Simulation summary

Crystal	System	Method	Remark	¹¹⁵In quadrupolar coupling constant C_Q [MHz]
underdense amorphous InGaZnO$_{4}$ of density 5.24 g/cm³	In atom (bonded to 5 O; to 6 O without the defect; 3.39 Å from the defect) at an O vacancy (charge +2; the missing O was bonded to 1 Ga and 2 Zn; nearest metals Zn at 2.1 Å, Zn at 3.1 Å, Zn at 3.3 Å, Zn at 3.4 Å and In at 3.4 Å)	LAK on r2SCAN geometries	such values missed their lab check, which had only other elements; a learned potential made the glass; includes a lasting rearrangement of the glass	-250